- trigonal AuCuBrI in P3m1: PET-MAD-S 1.6+D3(BJ) (machine-learned potential) (remark: without LO-TO splitting) maximum zone-center phonon frequency (no LO-TO splitting) 174 cm^-1